Simulation summary

According to rev-vdW-DF2//r2SCAN+rVV10, the reaction SiCl3* → SiCl2* + Cl* (further dissociation; following Si2Cl6 → SiCl3* + SiCl3*; the grafted Si is bonded to one O of the surface; SiCl3 = trichlorosilyl) on clean wurtzite ZnO(10$\bar{1}$0) surface (surface supercell of 1.34 nm²) (remark: not checked against measurements) has an activation barrier of 0.41 eV and a backward reaction barrier of 1.11 eV.